First-principles data

DFT-PBEsol predicts that CuLaP2Se6 (monolayer, CuInP2S6-type) (dipole-up state, relaxation started from a polar geometry) (remark: the same calculation in r2SCAN+rVV10 missed its lab check; another form is lower than the polar one) has an out-of-plane displacement of the mobile cation from the layer midplane, positive upward of 1.191 Å.